Computed values

- Zn$_{2}$TeSe (P3m1): r2SCAN+rVV10 average on-site force constant of Zn 95 N/m, average on-site force constant of Te 140 N/m, average on-site force constant of Se 121 N/m